[HSE06] Pd3AuSb8 (R-3), (0001) surface, 7.5 Å film (remark: doubtful: it includes the strain energy of another functional's geometry): surface energy = 0.92 J/m^2
[PBEsol] Hf1 Si1 Ti1(010) (Pnma, no. 62), 3.6 Å film: surface energy = 2.37 J/m^2
[LDA] LaTlSeTe (R3m), (11-20) surface, 11.2 Å film (remark: doubtful: it includes the strain energy of another functional's geometry): surface energy = 0.62 J/m^2
[HSE03] S1 Zr1(100) (P4/nmm, no. 129), 12.5 Å film (remark: doubtful: it includes the strain energy of another functional's geometry): surface energy = 1.21 J/m^2
[r2SCAN] CaPdSeO6 (P312), (11-20) surface, 7.5 Å film: surface energy = 1.44 J/m^2
[PBEsol] MgSnPAs (Cc), (010) surface, 4.2 Å film: surface energy = 0.59 J/m^2
[LDA] Co1 Mn3(0001) (P63/mmc, no. 194), 3.9 Å film (remark: doubtful: it includes the strain energy of another functional's geometry): surface energy = 3.25 J/m^2
[r2SCAN+SOC] MgAl2GeN4 (I-42m), (100) surface, 6.8 Å film (remark: doubtful: it includes the strain energy of another functional's geometry): surface energy = 3.83 J/m^2
[PET-OMat-S (machine-learned potential)] Se4 Ti3(110) (C2/m, no. 12), 13.3 Å film: surface energy = 0.66 J/m^2
[r2SCAN] AgCu3Al2 (P3m1), (11-20) surface, 8.2 Å film: surface energy = 1.24 J/m^2
[r2SCAN+SOC] Cu1 Pt2 Y1(100) (I4/mmm, no. 139), 8.2 Å film: surface energy = 1.63 J/m^2
[PET-MAD-S 1.6 (machine-learned potential)] V4Mo5 (I4/mmm), (110) surface, 12.9 Å film: surface energy = 2.83 J/m^2
[r2SCAN+SOC] Rh1 Ta1(001) (P2/m, no. 10), 18.1 Å film: surface energy = 2.37 J/m^2
[r2SCAN] Au1 Rh1 Sn2(10-10) (P-3m1, no. 164), 10.8 Å film: surface energy = 0.92 J/m^2
[r2SCAN] Cr1 In1 O2(11-20) (R-3m, no. 166), 6.0 Å film: surface energy = 1.64 J/m^2
[MACE-MPA-0 (machine-learned potential)] Cd4 Hg1 Te5(100) (I-4m2, no. 119), 9.2 Å film: surface energy = 0.15 J/m^2
[r2SCAN] As1 Sc3 Te1(010) (P21/m, no. 11), 3.9 Å film: surface energy = 1.04 J/m^2
[PET-OMAD-S (machine-learned potential)] Cu1 S2(11-20) (R-3m, no. 166), 12.7 Å film: surface energy = 0.48 J/m^2
[PBEsol] In1 La3 Mg3 Pd2(10-10) (P-62m, no. 189), 19.6 Å film: surface energy = 1.05 J/m^2
[MACE-MPA-0 (machine-learned potential)] Ag1 Al1 Cu1(010) (P21/m, no. 11), 6.6 Å film: surface energy = 0.83 J/m^2
[PBEsol] Bi1 In2 Ti5(100) (I4/mmm, no. 139), 4.2 Å film: surface energy = 1.41 J/m^2
[PET-MAD-S 1.6+D3(BJ) (machine-learned potential)] Br5 Fr2 Nb1 Se1(100) (I4mm, no. 107), 15.1 Å film: surface energy = 0.26 J/m^2
[HSE03+SOC] Zr2MoAu (P4/mmm), (110) surface, 4.8 Å film (remark: doubtful: it includes the strain energy of another functional's geometry): surface energy = 1.77 J/m^2
[HSE06] Ba2Ag (I4/mmm), (110) surface, 11.5 Å film (remark: doubtful: it includes the strain energy of another functional's geometry): surface energy = 0.35 J/m^2
[PBEsol] S2 Sn1 Sr1(010) (Pmn21, no. 31), 11.8 Å film: surface energy = 0.38 J/m^2
[PBEsol] Co1 F6 Os1(11-20) (R-3, no. 148), 7.8 Å film: surface energy = 0.91 J/m^2
[PET-OMAD-S (machine-learned potential)] Ge2 La1 Rh4(100) (P42/mnm, no. 136), 11.6 Å film: surface energy = 1.82 J/m^2
[MACE-MPA-0 (machine-learned potential)] Co3 Mn4 Ni1(110) (P4/mmm, no. 123), 8.0 Å film: surface energy = 1.98 J/m^2
[HISS] Ag1 La1 Zn2(001) (Pnma, no. 62), 15.3 Å film (remark: doubtful: it includes the strain energy of another functional's geometry): surface energy = 0.89 J/m^2
[HSE06] Li1 Na1 Te2 Zn1(11-20) (P3m1, no. 156), 6.6 Å film: surface energy = 0.29 J/m^2
[r2SCAN] C1 Cr1 Mo1 Si2 Y2(010) (Cm, no. 8), 9.3 Å film: surface energy = 2.21 J/m^2
[PBEsol] In1 P1 Sr1(110) (P4/nmm, no. 129), 9.1 Å film: surface energy = 0.41 J/m^2